Calculated properties

formula, space group, theory, result
InAl3GaP3As2, Cm, HSE06, mean nearest-neighbour (NN) distance of aluminum for a coordination number of 4 2.421 angstrom; mean nearest-neighbour (NN) distance of gallium for a coordination number of 4 2.404 angstrom
InAl5PAs5, Cm, r2SCAN, mean nearest-neighbour (NN) distance of aluminum for a coordination number of 4 2.454 angstrom
Ag2AlGaSTe3, P1, HSE06, mean nearest-neighbour (NN) distance of aluminum for a coordination number of 4 2.537 angstrom
Ag4AlGa3Te8, P1, HSE06, mean nearest-neighbour (NN) distance of aluminum for a coordination number of 4 2.636 angstrom
In3Al2Ga2P2As5, Cm, HSE06, mean nearest-neighbour (NN) distance of aluminum for a coordination number of 4 2.454 angstrom; mean nearest-neighbour (NN) distance of gallium for a coordination number of 4 2.474 angstrom
AlIn2As3, Cmc2_1, HSE06, mean nearest-neighbour (NN) distance of aluminum for a coordination number of 4 2.463 angstrom
AlVO3, C2/m, r2SCAN, mean nearest-neighbour (NN) distance of aluminum for a coordination number of 4 1.881 angstrom; mean nearest-neighbour (NN) distance of vanadium for a coordination number of 4 1.946 angstrom
Al3GaC3, Pm, r2SCAN, mean nearest-neighbour (NN) distance of aluminum for a coordination number of 4 2.057 angstrom; mean nearest-neighbour (NN) distance of gallium for a coordination number of 4 2.102 angstrom